## Si(100)-(2×1), with one NH2 and one H on each dimer, and every NH2 on the same side of the row versus amorphous SiO2 with 4.1 OH per nm², initial uptake of RuO4 with no inhibitor, precursor partial pressure 10 Pa
transition-state theory on r2SCAN+rVV10 (no better than guessing on published processes) results
remark: this method missed its lab check on sticking probabilities; first steps on ideal surfaces, not a film's selectivity; one patch of a glass that a learned potential made; the limits are for a further step that takes 1 s or no time; the slab has a lower form; this approach missed its lab check on selectivity
lower limit of log10 of the uptake rate on nitrided Si over that on SiO2 at 150 °C: 11.3
lower limit of log10 of the uptake rate on nitrided Si over that on SiO2 at 250 °C: 10.0
lower limit of log10 of the uptake rate on nitrided Si over that on SiO2 at 350 °C: 9.0
upper limit of log10 of the uptake rate on nitrided Si over that on SiO2 at 150 °C: 23.4
upper limit of log10 of the uptake rate on nitrided Si over that on SiO2 at 250 °C: 22.0
upper limit of log10 of the uptake rate on nitrided Si over that on SiO2 at 350 °C: 21.1